Simulation summary

We ran PBEsol ΔSCF on r²SCAN+rVV10 geometries on an N atom (in C8H24N4Ta; bonded to 2 C and Ta, and to Hf of the surface) of the adsorbed product of the step O-H* + Ta(NMe2)5 → O-Ta(NMe2)4* + HNMe2 on hydroxylated monoclinic HfO2(-111) slab carrying 2.3 terminal OH groups, 2.3 bridging OH groups and 2.3 H2O molecules per square nanometer of surface (coverage 0.76 per nm²) (remark: its lab check passed, but had no case like this; the product may have lower forms) and found that its N 1s core-level binding energy (CLBE, from the surface's pre-adsorption vacuum level, aligned to one measured peak) is 402.57 eV.

We ran PBEsol ΔSCF on r²SCAN+rVV10 geometries on an N atom (bonded to 2 C and Zr) of intact adsorbed ZrCp(NMe2)3 on surface of dried amorphous SiO2, with exposed Si atoms under strain and 1.4 free OH per square nanometre (coverage 0.69 per nm²) (remark: its lab check passed, but had no case like this; one small patch, and a learned potential made the glass; the surface is metastable, as it has a lower form; partly dissociated, with a bond stretched by over 18%; at best metastable, as a reacted form is lower) and found that its N 1s core-level binding energy (CLBE, from the surface's pre-adsorption vacuum level, aligned to one measured peak) is 404.61 eV.

We ran r²SCAN ΔSCF on r²SCAN+rVV10 geometries on an N atom (bonded to 2 C and Zr, and to Zr of the surface; one of 2 alike) of intact adsorbed Zr(NMe2)4 on bare monoclinic ZrO2(-111) (coverage 0.75 per nm²) (remark: its lab check passed, but had no case like this; at best metastable, as a reacted form is lower) and found that its N 1s core-level binding energy (CLBE, from the surface's pre-adsorption vacuum level, aligned to one measured peak) is 402.62 eV.

We ran RPBE ΔSCF on r²SCAN+rVV10 geometries on an N atom (in C4H12HfN2; bonded to 2 C and Hf, and to Ti of the surface) of the adsorbed product of the step Hf(NMe2)3* → Hf(NMe2)2* + NMe2* (earlier: Hf(NMe2)4 dissociates at its bond to NMe2) on clean TiN(100) (coverage 0.86 per nm²) (remark: its lab check passed, but had no case like this; the program warned about the relaxation's electronic state; the product may have lower forms) and found that its BE(N 1s) relative to the Fermi edge with single-line experimental calibration is 398.90 eV and its ΔBE(N 1s) vs. the substrate peak is 1.68 eV.

We ran HSE06 ΔSCF on r²SCAN+rVV10 geometries on an N atom (bonded to 2 C and Hf; one of 4 alike) of intact adsorbed Hf(NMe2)4 on β-Si3N4(10-10) slab terminated by 4.5 NH2 and 4.5 NH per square nanometer of surface (coverage 0.76 per nm²) (remark: its lab check passed, but had no case like this) and found that its N 1s core-level binding energy (CLBE, from the surface's pre-adsorption vacuum level, aligned to one measured peak) is 400.86 eV and its ΔBE(N 1s) vs. the substrate peak is -0.54 eV.